DFT results

At the r2SCAN+rVV10 level, an α-In2Se3-type monolayer of Ga2O3 (relaxed from a polar start, fourfold metal below and sixfold above) (remark: not checked against measurements) shows a separation of the two outermost atomic planes of 4.47 angstrom, a signed height of the middle anion over the average metal z of 0.244 angstrom, an out-of-plane 2D polarisation (positive upwards) of -25.35 pC/m and a voltage of the top-side vacuum with respect to the bottom-side vacuum of -2.863 V.

According to DFT-r2SCAN, an α-In2Se3-type monolayer of In2SeTe2 (Se-In-Te-In-Te from the bottom) (relaxed from a polar start, fourfold metal below and sixfold above) (remark: not checked against measurements; rough, as the gap is nearly or fully closed) has a separation of the two outermost atomic planes of 7.20 angstrom, a signed height of the middle anion over the average metal z of 0.448 angstrom, an out-of-plane 2D polarisation (positive upwards) of -7.03 pC/m and a voltage of the top-side vacuum with respect to the bottom-side vacuum of -0.794 V.